Computed values

With MACE-MPA-0 (machine-learned potential), we obtain for an atomically thin sheet of MoSeTe (remark: without LO-TO splitting) a highest phonon wavenumber at q = 0 (without LO–TO splitting) of 304 cm^-1.